popovite (Cu₅As₂O₁₀)
functional: PBEsol
ΔH_f: -0.82 eV/atom